Compound, Symmetry, experiment, Method, Cell parameter a [Å], Volumetric mass density [g/cc], Mean NN distance [Å], Minimum interatomic distance [Å]
NbCd3, "Pm-3m, #221", a = 4.215 Å (ordered Cu3Au type), DFT-PBEsol, 4.231, 9.431, 2.992, 2.992